Simulation summary

In$_4$Bi$_3$As [P-43m, #215] by GGA-PBEsol -> theoretical band gap E$_g$ 0.00 eV
V$_4$BC$_2$ [Cmcm, #63] by r²SCAN -> total magnetic moment per atom 0.00 μB/atom
Rb$_2$SiAs$_2$ [Ibam, #72] by r2SCAN+rVV10 -> r2SCAN-BTE phonon thermal conductivity at 300 K, maximised over all directions 2.60 W/m·K
magnesium zirconate [R-3, #148] by HSE -> theoretical E$_g$ (direct) 6.25 eV
SnGeO4 [P2/c] by r2SCAN+rVV10 -> heat of formation -1.90 eV per atom
MgGaAlSe$_4$ [I-4, #82] by r2SCAN+rVV10 -> r2SCAN-BTE phonon thermal conductivity at 300 K, maximised over all directions 9.36 W/m·K
B1 strontium telluride by r²SCAN -> r2SCAN-BTE phonon thermal conductivity at 300 K, maximised over all directions 9.94 W/m·K, ratio of polycrystalline to single-crystal lattice thermal conductivity for 50 nm grains at 300 K in r2SCAN 54.2 %
Tb$_2$ZrSe$_5$ (0 0 1) surface [Pnma, #62] by r²SCAN -> surface energy 0.47 J/m^2
SrCaP2 [P-62m] by r²SCAN -> volume per atom 26.4 Å³/atom
Ag3InGa2Se6 [I-4], (103) surface by r2SCAN+rVV10 -> surface energy 0.48 J/m^2
Rb$_2$K$_{12}$Se$_7$ [P-6, #174] by r²SCAN -> K$_0$ 17 GPa
CdZn$_2$S$_3$ [Cmc2$_1$, #36] by r2SCANh -> theoretical band gap E$_g$ 2.92 eV
C5A3 (pentacalcium trialuminate) by r²SCAN -> heat of formation -3.31 eV per atom
Ba$_2$Al (2 0 1) surface [C2/m, #12] by r2SCAN+rVV10 -> surface energy 0.41 J/m^2
TlICl$_4$ [I4/mcm, #140] by r²SCAN -> K$_0$ 16 GPa
D019 Ti3In [P63/mmc] by r²SCAN -> CIELAB a* − b* 1.5
delafossite CuRhO2 [R-3m] by r2SCAN+U+rVV10 -> K$_0$ 185 GPa
ZnZrNb$_2$O$_8$ (1 0 1) surface [P2, #3] by r2SCAN+rVV10 -> surface energy 1.53 J/m^2
ordered InSb$_{0.25}$As$_{0.75}$ [P-43m, #215] by r2SCAN+rVV10 (remark: only rough, in a semimetal) -> ratio of the second-largest to the largest principal plasma energy 1
chalcopyrite GaAs$_{0.5}$P$_{0.5}$ [I-42d, #122] by HSE06+D3 -> total magnetic moment per atom 0.00 μB/atom
Cs2TiGe3O9 [P63/m] by r2SCAN+rVV10 -> theoretical band gap E$_g$ 3.69 eV
Hf$_3$SnO$_8$ [P2, #3] by Boltzmann equation in r2SCAN -> off-diagonal fraction κ$_{OD}$/κ$_L$ at 300 K (BTE, r2SCAN) 2.68 %, ratio of κ$_L$ in the most conductive direction to that in the least conductive at 300 K (Boltzmann transport, r²SCAN) 1.55, lowest principal lattice thermal conductivity at 300 K from the phonon Boltzmann equation with r2SCAN force constants 8.49 W/m·K, average phonon broadening relative to mode frequency at 300 K from the BTE with the r2SCAN functional 1.28 %, κ$_l$,avg at T = 300 K (r²SCAN) 11.41 W/m·K
Zr$_2$NiAs (1 0 -1) surface [P2$_1$/m, #11], treated as non-magnetic by r2SCAN+rVV10 -> surface energy 1.84 J/m^2
PdGeTe4 [P2/m] by the Boltzmann equation for a metal (on r2SCAN's electron-phonon coupling, with PBEsol's spin-orbit correction) -> electron mean free path λ at 300 K (r2SCAN, with any SOC correction) 5.3 nm, resistivity due to phonon scattering at 300 K, calculated with the r2SCAN functional and any correction for spin-orbit interaction 31.64 μΩ cm, electrical resistivity of a square nanowire 8 nm wide at 300 K (r2SCAN, with any SOC correction) 45.4 μΩ cm, τ$_{Drude}$ (300 K, r2SCAN, SOC-corrected where applicable) 6.1 fs, resistivity anisotropy ρ$_{max}$/ρ$_{min}$ 1.33, smallest principal value of the phonon-limited resistivity tensor at 300 K 26.58 μΩ cm
CaGa2S4 [Cccm] by AMSET (on r2SCAN's bands) -> electron mobility (μ$_e$) in the PD 41.9 cm²/Vs, mobility μ$_p$ of holes in the photodiode material 18.5 cm²/Vs
Li$_8$PdO$_6$ [R-3, #148] by r²SCAN -> volume per atom 8.3 Å³/atom
Y2CoSi2 [C2/m] by r2SCAN+rVV10 -> volume per atom 18.7 Å³/atom
Ca4Cd3Pb [I4/mmm], (114) surface by r²SCAN -> surface energy 0.67 J/m^2
SmCoGa2 [Cmmm] by r²SCAN -> heat of formation -0.54 eV per atom
Sc$_2$InAl$_2$ [Cmmm, #65] by r²SCAN -> heat of formation -0.52 eV per atom
HoFe2Al [P63/mmc] by r2SCAN, with independent particles -> extinction coefficient κ of the film at a wavelength of 365 nm 2.45, n$_{film}$(365 nm) 1.94
Y6IrSe5 [C2/m] by r2SCAN+rVV10, from the optical spectrum -> intraband plasma energy ħω_p 2.10 eV